Computed values

When NiPdLa$_4$O$_8$ (#12) (at 4.5 GPa) is calculated with DFT-PBEsol (remark: not the ground state), the magnetization M is 0.08 Bohr magnetons per atom.
We ran PW91 on a 2D form of FeMnTe$_2$ (-2% uniaxial strain in its plane, at right angles to a shortest lattice vector) and found that its magnetization M is 0.95 Bohr magnetons per atom.